| crystal | space group | system | method | remark | result |
|---|---|---|---|---|---|
| 4H-SiC | - | beryllium–chlorine complex (Be_Si–Cl_C), 4H polytype, charge 0, spin 1/2, on the hexagonal site of C and the quasi-cubic site of Si, about C1 symmetry, nucleus: C with 4 Si at 1.86 to 1.90 Å, 4.38 Å from the atom with the most spin | HSE06 | - | ¹³C hyperfine tensor eigenvalue with the smallest absolute value 25.8 MHz; ¹³C hyperfine principal value A2 (intermediate in magnitude) 26.0 MHz; ¹³C hyperfine principal value Azz (largest in magnitude) 28.8 MHz; core spin-polarisation contribution to the ¹³C Fermi contact term -0.22 MHz |
| aqueous conversion of [TiO(C2H4O2)2(H2O)3]²⁺ (distorted octahedral, singlet, ligand bound by 2 carboxyl O, protonated at carboxyl O ×2) to [Ti(C2H3O2)(C2H4O2)(OH)(H2O)3]²⁺ (octahedral, singlet, ligand bound by 2 carboxyl O, protonated at carboxyl O) | - | balanced by liquid water; ligand, in any protonation state: acetate | ωB97M-V/SMD//B3LYP-D4 with no outer waters | not checked against measurements | ΔG° at 25 °C 13.5 kJ/mol |
| amorphous SiO2 with an areal fluorine density of 4.1 atoms/nm² | - | etch step (*O)3SiF + CF2(g) → (*O)2SiF-CF2-*O (CF2 inserting into the Si-O back bond), one Si whose initial neighbour distances are F 1.56, O 1.61, O 1.62, O 1.64 Å, with the 1.62 Å bond the one that breaks, in a 1.45 nm² cell | transition-state theory on r2SCAN+rVV10 | this method missed its lab check on barriers; one patch of a glass that a learned potential made; one site of one small amorphous model; the surface is metastable, as it has a lower form | log10 of the rate of passage through the TS in s⁻¹ per free site from the gas-phase reactant at 1 Torr and 25 °C -5.0; log10 of the rate of passage through the TS in s⁻¹ per free site from the gas-phase reactant at 1 Torr and 250 °C -2.5; log10 of the rate of passage through the TS in s⁻¹ per free site from the gas-phase reactant at 1 Torr and 600 °C -1.0; log10 k (k in s⁻¹, reaction from the adsorbed state, 25 °C) 0.4; log10 k (k in s⁻¹, reaction from the adsorbed state, 250 °C) 4.9; log10 k (k in s⁻¹, reaction from the adsorbed state, 600 °C) 7.3 |
| zircon-type ZrSiO4 | - | lanthanum–phosphorus complex (La_Zr–P_Si), charge state -2 | r2SCAN | - | net atomic charge from Bader analysis for one O atom 0.5 Å from the center of the defect -1.47 e; net atomic charge from Bader analysis for one O atom 2.2 Å from the center of the defect -1.47 e; net atomic charge from Bader analysis for one O atom 2.4 Å from the center of the defect -1.46 e; Bader charge of one O atom 2.7 Å from the defect center (lower value of the 2 types at that distance) -1.51 e; net Bader charge of one oxygen atom located 2.7 Å from the center of the defect, for the higher-valued of 2 kinds of site there -1.19 e; net atomic charge from Bader analysis for one O atom 3.0 Å from the center of the defect -1.44 e |
| reaction Mo((CH3)3CN)2(N(CH3)2)2* → Mo((CH3)3CN)(N(CH3)2)2* + (CH3)3CN* on Si-terminated tetragonal MoSi2(112) precovered with 4.8 H per nm² | - | surface cell area 1.65 nm² | RPBE//rev-vdW-DF2 | the reactant is unbound in this method, so this means little | Ea from the adsorbed reactant 1.94 eV |
| gas-phase reaction WF6 + Si(OH)(OSiH3)3 → W(OH)F5 + SiF(OSiH3)3 | - | second reactant: a molecular model of a lone silanol; surface modeled: silica | ωB97X-D3(BJ) | - | length of the reacting W–F bond in the first reactant 1.84 Å; Mayer bond order of the first reactant's reacting tungsten–fluorine bond 1.09; Hirshfeld stockholder charge of the first reactant's tungsten atom 0.99 e; Si–O interatomic distance for the bond undergoing reaction in the second reactant 1.63 Å; Mayer bond order of the second reactant's reacting silicon–oxygen bond 1.34; q(Si) (Hirshfeld, reacting atom of reactant 2) 0.61 e |
| elementary step AlH2F* → AlH2* + F* on D0₂₃-type ZrAl3(110) with Al termination | - | - | RPBE//rev-vdW-DF2 | this method puts whole depositions too far uphill | reaction energy for separately adsorbed reactants and products 0.23 eV |
| aqueous-phase scission of the silicon–oxygen bond in SiF3-OSi(OH)3 (a molecular model for SiO2) by the F⁻ ion | - | cluster-continuum, 1 added explicit waters, etchant at 1 M, addition–elimination via an adduct | PBE0-D3(BJ)/SMD//B3LYP-D4 | this method missed its lab check; with so few waters the barrier may be far off | overall free-energy barrier ΔG‡ (25 °C, largest climb from the reactants or any earlier minimum) 71.7 kJ/mol; log10 of the pseudo-first-order Eyring rate constant per bond in s⁻¹ at 25 °C and 1 mol/L etchant 0.2 |
| RhAl | Pm-3m | Zr migration by the vacancy mechanism, on Al's site, paired with a vacancy of Al | PBEsol on r2SCAN geometries | not checked against measurements | solute–vacancy binding enthalpy at 0 K (positive when the pair is bound) 0.14 eV |
| HfO2 (polar orthorhombic Pca2₁) doped with Be on 3.12% of the cation sublattice and charge-balanced by vacancies on 1.56% of O sites | - | (111) film, +2% biaxial strain, Hf31BeO63 SQS cell, homogeneous polarization switching via the tetragonal phase | HSE06 on r2SCAN+rVV10 geometries | the tetragonal structure is distorted | computed energy gap (at the transition state) 5.8 eV |
| AlN(10-10) slab with a single H adsorbed on every top-layer N and a single OH on every top-layer Al | - | band of the antisymmetric Hf-N stretch of N bonded to two C and Hf (mixed with the rock of CH3 bonded to N; skeletal bend at N bonded to two C and Hf; 2 modes per cell) at the reacting site after the step O-H* + Hf(NMe2)4 → O-Hf(NMe2)3* + HNMe2, cell area 0.9 nm² | PBEsol | the product may have lower forms | avg. bond length (stretching bonds) 2.068 Å |
| a-GaZnO (Ga:Zn = 1:2) | - | Zn atom (bonded to 4 O; 3.45 Å from the defect) at interstitial H (charge +1; as a hydroxyl; nearest metals Zn at 2.4 Å, Zn at 2.4 Å, Zn at 2.4 Å, Ga at 2.6 Å and Zn at 2.8 Å) | HSE06 on r2SCAN geometries | such values missed their lab check; a learned potential made the glass; includes a lasting rearrangement of the glass; the sign means little, as η is near 1 | ⁶⁷Zn quadrupole coupling C_Q (eQV_zz/h) -11.3 MHz |
| Si2N2O | #36 | boron–nitrogen complex (B_Si–N_O), charge 0, spin 1, about C1 symmetry, nucleus: B with 4 N at 1.55 to 1.59 Å, part of the defect, 1.59 Å from the atom with the most spin | HSE06 | in a test radical the isotropic part was over 25% off the all-electron value | smallest-magnitude principal value of the ¹¹B hyperfine tensor -10.6 MHz; ¹¹B principal hyperfine component A2 (intermediate in magnitude) -17.6 MHz; largest-magnitude principal value of the ¹¹B hyperfine tensor -17.8 MHz; core-polarization contribution to the ¹¹B isotropic hyperfine coupling constant 1.93 MHz |
| aqueous MoO2(OH)-OMoO2OH + HF2⁻ reaction (Mo–O cleavage, MoO3 cluster model) | - | +4 explicit H₂O, c(etchant) = 1 mol/L, metal first coordinates the entering group, alternative to the most favorable path found | r2SCAN-D4/SMD//B3LYP-D4 | this method missed its lab check; the metal has fewer neighbors than in many solids, so may react far more easily than its film; the metal may hold too few waters; ωB97M-V's barriers on metals are below measured ones; forms with a further bridge, which can be much lower, were left out | overall free-energy barrier ΔG‡ (25 °C, largest climb from the reactants or any earlier minimum) 31.4 kJ/mol |
| NO adsorbed on monolayer WSe2 (freestanding) | - | molecular adsorbate, areal density 0.66 nm⁻² | HSE06-D3//r2SCAN+rVV10 | not checked against measurements | E_slab+ads − E_slab − E_ads,free -0.15 eV |
| gas-phase proton-transfer ligand exchange between WOF4 and (CH3)2NNH2 forming WO(CH3N(CH3)NH)F3 + HF | - | - | PBE0-D3(BJ)//ωB97X-D3(BJ) | the same calculation in ωB97M-V missed its lab check on transition metals' reaction enthalpies | ΔH_rxn at 298 K -4.9 kJ/mol |